chlorine impurity at the CSL Σ9 (221)[1-10] symmetric tilt boundary in fcc rhodium, one solute atom per 0.87 nm² / r²SCAN (remark: not checked against measurements; the host has moments that may be an artifact) / free-surface segregation energy from a substitutional site in bulk Rh (negative if bound) (solute at its most stable site on either fracture surface) -5.14 eV